Task: estimate the HSE06 result for a (101) slab of Mg2PdSn2 (slab thickness of about 9 Å, indexed in the ordered cell, Mg atoms nearest the surface replaced with In).
Answer: DOS within ~0.2 eV of E_F 0.269 states/eV per atom